Q: What does r2SCAN+rVV10 give for isolated V atom on substrate-free 1H-WS₂ single layer with a same-side S vacancy pair on nearest-neighbour sites of the upper face (at the site where it settles coming from above)?
A: The net atomic charge of V from Bader analysis is 0.89 e, the V magnetic moment (Hirshfeld) is 1.38 μB, the N↑ − N↓ is 1 μB, the shortest vanadium–tungsten distance is 2.53 Å and the shortest vanadium–sulfur distance is 2.69 Å.

Task: estimate the rev-vdW-DF2 result for the adsorption system BHOC(CH₃)(CHC(CH₃)(O)) on iridium (211).
Answer: shortest B–Ir bond length between adsorbate and surface 2.07 Å, shortest C–Ir bond length between adsorbate and surface 2.12 Å, shortest O–Ir bond length between adsorbate and surface 2.08 Å, d(B–H) in the adsorbate 1.21 Å, d(B–O) in the adsorbate 1.37 Å and d_max(O-C) within the adsorbate 1.41 Å

Q: What does harmonic transition-state theory on rev-vdW-DF2 give for the reaction Mo(HF)(NH)* → Mo(NH)* + HF* on Mo/N-terminated β-Mo2N(001) (remark: this method missed its lab check on barriers)?
A: The log10 k_fwd (s⁻¹) at 200 °C is 8.7, the log10 k_fwd (s⁻¹) at 300 °C is 9.5 and the log10 k_fwd (s⁻¹) at 400 °C is 10.0.

Q: What does rev-vdW-DF2 give for SiF2(CH3)2 adsorbed on Ru(0001) (remark: this method missed its lab check)?
A: The E_ads (negative if bound) is -0.40 eV and the energy of formation from CH₄(g), SiH₄(g), HF(g) and H₂(g) is -2.72 eV.